r2SCAN+D3(BJ) predicts that Ga$_{2}$AlInTeSeS$_{2}$ [Cm] has a hole mass (harmonic mean over directions) of 0.391 m_e. vdW-DF-cx predicts that the point defect $\mathrm{Co_{Al}}$ in chalcopyrite LiAlTe$_{2}$ (1-in-10 replacement) (remark: doubtful: it includes the strain energy of another functional's geometry) has a substitution energy of 2.97 eV. N12 gives a neutral K vacancy (6-fold site) in K2AsHF6 [P1] (30-atom cell) a net spin moment of the cell of 1 μB and a largest spin moment on one atom of 0.281 μB. LDA predicts that ordered InP$_{0.6}$As$_{0.4}$ [C2/m] has a density of states within about 0.4 eV of the Fermi level of 0.482 states/eV per atom. HSE03 predicts that a neutral Sc-on-Ga antisite (site 2 of 2) in Sc4PdGa3 [P4/mmm] (32-atom cell) has a density of states within about 0.4 eV of the Fermi level of 0.569 states/eV per atom. HSE06 gives the neutral point defect $\mathrm{H_{i}}$ in RaSr$_{2}$F$_{6}$ [I4/mmm] (36-atom host supercell, chemical potentials taken from the elemental phases) (remark: doubtful: it includes the strain energy of another functional's geometry) a defect formation energy of 2.42 eV. HSEsol gives the point defect $\mathrm{As_{Te}}$ (site 1 of 4) in HfTiSe$_{2}$Te$_{2}$ [P3m1] (1-in-12 replacement) a density of states within about 0.4 eV of the Fermi level of 0.201 states/eV per atom. HSE06 gives the neutral point defect $\mathrm{V_{As}}$ in InAl$_{2}$NAs$_{2}$ [I$\bar{4}$m2] (30-atom host supercell, chemical potentials taken from the elemental phases) (remark: doubtful: it includes the strain energy of another functional's geometry) a defect formation energy of 1.32 eV. r²SCAN predicts that the Ti$_{4}$RuPd(101) surface [P4/mmm] (8.7 Å thick layer) has a work function of 3.38 eV. N12 gives the ordered W$_{0.5}$Mo$_{0.5}$(100) surface [P4/nmm] (6.7 Å thick layer) (remark: doubtful: it includes the strain energy of another functional's geometry) a surface energy of 3.42 J/m2. SG4 predicts that the (110) surface of Y2AuP2O [C2/m] (11.5 Å film) has an ionization energy of 3.26 eV. SCAN+rVV10 predicts that CuZnCr$_{4}$S$_{8}$ [F222] has a density of states within about 0.4 eV of the Fermi level of 0.291 states/eV per atom, a spin polarisation near the Fermi level of 71.40 % and a largest spin moment on one atom of 2.897 μB. rMS-RPBEl predicts that TaNiCu [P$\bar{6}$m2] has a density of states within about 0.2 eV of the Fermi level of 0.679 states/eV per atom and a mean Fermi velocity of 4.530 10⁵ m/s. HSE06 gives a (101) thin film of Ru$_{2}$PtAl$_{3}$ (parent-cubic {310} orientation, thickness of about 11 Å, with replacement of the outermost aluminum by germanium) a density of states within about 0.2 eV of the Fermi level of 0.275 states/eV per atom. LDA+U gives the neutral point defect $\mathrm{I_{Li}}$ in LiNi$_{2}$IO$_{6}$ [R3] (cell size N$_{atoms}$ = 40) (remark: doubtful) a net spin moment of the cell of 2 μB. HSE06 gives the point defect $\mathrm{Bi_{Sb}}$ in enargite-type Cu$_{3}$SbS$_{4}$ (1-in-4 replacement) a density of states within about 0.4 eV of the Fermi level of 0.297 states/eV per atom. LDA gives the MgNbCo$_{2}$(110) surface [Fm$\bar{3}$m] (4.2 Å thick layer) (remark: doubtful: it includes the strain energy of another functional's geometry) a surface energy of 1.93 J/m2. r2SCAN+SOC predicts that the neutral point defect $\mathrm{Zn_{Bi}}$ in ZnGaBi [F$\bar{4}$3m] (24-atom host supercell, chemical potentials taken from the elemental phases) (remark: doubtful: it includes the strain energy of another functional's geometry) has a defect formation energy of 0.08 eV. PBEsol predicts that the LuAg$_{4}$(100) surface [I4/m] (9.9 Å thick layer) has a surface energy of 1.48 J/m2. HSE06 predicts that Mo-site vanadium in WC-type MoC (1-in-18 replacement) (remark: doubtful: it includes the strain energy of another functional's geometry) has a substitution energy of 0.06 eV. WC predicts that the HfGeO$_{4}$(100) surface [P$\bar{4}$2$_{1}$m] (11.6 Å thick layer) has an ionization energy of 7.44 eV. r2SCAN+SOC predicts that HfTiSb [P4/nmm] has a density of states within about 0.4 eV of the Fermi level of 0.585 states/eV per atom. WC gives the Sc$_{4}$CoNi$_{3}$(110) surface [P4/mmm] (11.0 Å thick layer) a largest spin moment on one atom of 0.003 μB. HISS gives Pd5Se4 [P21/c] a density of states within about 0.4 eV of the Fermi level of 0.313 states/eV per atom.